bulk polar orthorhombic (Pca21) ZrO2
functional: r2SCAN on r2SCAN+rVV10 geometries
remark: not checked against measurements
ΔE vs. bulk monoclinic (P21/c): 50.0 meV per cation

bulk cubic (Fm-3m) HfO2
functional: r2SCAN on r2SCAN+rVV10 geometries
remark: not checked against measurements
ΔE vs. bulk monoclinic (P21/c): 233.2 meV per cation

bulk antipolar orthorhombic (Pbca) Hf0.5Zr0.5O2
functional: LDA on r2SCAN+rVV10 geometries
remark: not checked against measurements
ΔE vs. bulk monoclinic (P21/c): 26.8 meV per cation